With HSE06 ΔSCF on r²SCAN+rVV10 geometries, we obtain for an F atom (bonded to Mo, and to Hf of the surface; one of 3 alike) of intact adsorbed MoF6 on fluorinated monoclinic HfO2(001), with 7.6 bridging F per nm² (coverage 0.95 per nm²) (remark: its lab check passed, but had no case like this; one of several forms of this termination; the surface is metastable, as it has a lower form; partly dissociated, with a bond stretched by over 18%; at best metastable, as a reacted form is lower) a core-level F 1s binding energy (from the vacuum level of the adsorbate-free surface, calibrated to one measured line) of 691.12 eV.